According to WC, Cd3Hg2S4Se (R3m) (remark: doubtful: it includes the strain energy of another functional's geometry) has an E_f of -0.42 eV/atom.

At the PBE0 level, S2Sb2Te (R3m, rhombohedral) shows a calculated bandgap of 1.48 eV.